orthorhombic potassium trisulfide (Cmc21, no. 36) (temp. 300 K) was studied in r²SCAN+rVV10, where its median phonon mean free path for heat conduction equals 9.3 nm, its median phonon group velocity (heat-carrying modes) equals 2.2 km s⁻¹ and its median lifetime of the phonons responsible for heat conduction equals 3.8 ps.
cubic potassium hexachloromanganate(IV) (Fm-3m, no. 225) was studied in HSE06, where its clamped-ion dielectric permittivity ε(∞) equals 3.35, its refractive index equals 1.83, its birefringence δ equals 0.000, its reflectivity below the band gap equals 0.086 and its electronic part of the polarisability (αel) equals 24.0 Å³ per formula unit.
Within r²SCAN, trigonal Rb2NaRhH6 (P-3m1, no. 164) is found to have an average on-site IFC (Rb) of 29 N/m, an average on-site IFC (Na) of 53 N/m, an average on-site IFC (Rh) of 431 N/m and an average on-site IFC (H) of 75 N/m.
Within HSE06 + SOC, holes in rhombohedral In6TeO12 (R-3, no. 148) (remark: The holes are so heavy that they may hop rather than move in bands, which the calculation assumes) is found to have a Seebeck coefficient (1e+18 cm⁻³ doping, 300 K) of 819 μV/K, a Seebeck coefficient (1e+19 cm⁻³ doping, 300 K) of 621 μV/K, a Seebeck coefficient (1e+20 cm⁻³ doping, 300 K) of 423 μV/K and a Seebeck coefficient (1e+21 cm⁻³ doping, 300 K) of 230 μV/K.
Within r²SCAN, triclinic Bi14MoO24 (P1, no. 1) is found to have a refractive index n for polarisation along θ = 76° from z, φ = −97° from x of 2.268, a refractive index n for polarisation along θ = 87° from z, φ = 172° from x of 2.272 and a refractive index n for polarisation along θ = 14° from z, φ = 69° from x of 2.291.
N-type carriers in monoclinic Ag2HgSiTe2Se2 (C2, no. 5) was studied in HSE06 + SOC, where its maximum power factor per unit relaxation time (PF/τ) for Seebeck magnitudes ≥ 100 μV/K at 300 K equals 1.4 ×10¹⁰ W/(m K² s) and its maximum power factor per unit relaxation time (PF/τ) for Seebeck magnitudes ≥ 100 μV/K at 600 K equals 15 ×10¹⁰ W/(m K² s).
Within HSE06 + SOC, holes in monoclinic magnesium hydrogen selenite (P21/c, no. 14) (remark: The holes are so heavy that they may hop rather than move in bands, which the calculation assumes) is found to have a Seebeck coefficient (1e+18 cm⁻³ doping, 600 K) of 807 μV/K, a Seebeck coefficient (1e+19 cm⁻³ doping, 600 K) of 609 μV/K, a Seebeck coefficient (1e+20 cm⁻³ doping, 600 K) of 410 μV/K and a Seebeck coefficient (1e+21 cm⁻³ doping, 600 K) of 209 μV/K.
Ba2CrTaO6 (P63/mmc) (at 300 K) was studied in r²SCAN+U, where its cubic force at classical thermal amplitudes (% of harmonic) equals 14, its four-phonon share of heat-carrying phonon scattering in per cent equals 4 and its percent of lattice heat conduction due to interband phonon tunneling equals 8.
tetragonal ordered CuIn0.5Al0.5S2 (I-4, no. 82) was studied in r²SCAN, where its phonon frequency ω of the mode with the highest Raman intensity equals 302 1/cm, its percentage of the total Raman spectral area in the strongest line equals 61, its Raman scattering efficiency S of the strongest mode equals 6700 ×10⁻⁹ per cm per sr, its summed Raman efficiency ΣS_i (all peaks) equals 11000 ×10⁻⁹ per cm per sr and its average electronic dielectric constant equals 6.92.
rhombohedral cadmium cyanamide (R-3m, no. 166) was studied in r²SCAN, where its dE_g/dT at 300 K equals -1.03 meV/K, its ΔEg(ZPR) equals -401 meV, its vibrational correction to the energy gap at 300 K including zero-point motion equals -581 meV, its temperature-induced bandgap shift from 0 K to 300 K equals -180 meV and its average electronic dielectric constant equals 4.10.
Within r²SCAN+rVV10, triclinic C10H10MnN8O6 (P-1, no. 2) is found to have a cv at 298 K of 0.924 kJ/(kg K).
Within r²SCAN and r²SCAN+rVV10, tetragonal ordered Mg0.25Hg0.75Te (I-42m, no. 121) is found to have a total (electronic + ionic) dielectric constant of 17.5.
Within r²SCAN and r²SCAN+rVV10, AsPS3 (Ima2) is found to have a highest polar longitudinal optical phonon frequency of 688 1/cm.
SnSbBS4 (P21) was studied in r²SCAN+rVV10, where its vibrational free energy at 50 K equals 47 meV per atom, its vibrational free energy at 100 K equals 43 meV per atom, its vibrational free energy at 200 K equals 24 meV per atom, its vibrational free energy at 298 K equals -4 meV per atom, its vibrational free energy at 600 K equals -129 meV per atom and its vibrational free energy at 1000 K equals -353 meV per atom.
BaGe3 (P63/mmc) was studied in r²SCAN, where its per-axis rms displacement of Ba atoms from equilibrium at 0 K equals 0.042 Å and its per-axis rms displacement of Ge atoms from equilibrium at 0 K equals 0.049 Å.
Within r²SCAN, RbC2N7O6 (P-1) (remark: without LO-TO splitting) is found to have a highest optical phonon frequency at Γ of 1658 1/cm.